Computed values

In2Ga6Se5S3 in P3m1 by LDA (remark: doubtful: it includes the strain energy of another functional's geometry) → E_form -0.57 eV/atom
W2N in I41/amd by SCAN (remark: doubtful: it includes the strain energy of another functional's geometry) → E_form -0.06 eV/atom; vs experimental value: W2N (face-centred cubic, Fm-3m): formation enthalpy -17.2 kcal/mol
Cs2CuInI6 in Fm-3m by GGA-PBE → E_form -0.94 eV/atom
Au3Pb in Pmmn by PET-MAD-S 1.6 (machine-learned potential) → E_form -0.01 eV/atom
CCu3Te in Amm2 by GGA-PBE → E_form 0.60 eV/atom
CdHg4Se5 in Imm2 by r²SCAN → E_form -0.34 eV/atom
Se3Sn3Te5W in P3m1 by r2SCAN+rVV10 (remark: doubtful: it includes the strain energy of another functional's geometry) → E_form -0.01 eV/atom
HgITe2 in Pmma by PET-MAD-S 1.6 (machine-learned potential) → E_form -0.14 eV/atom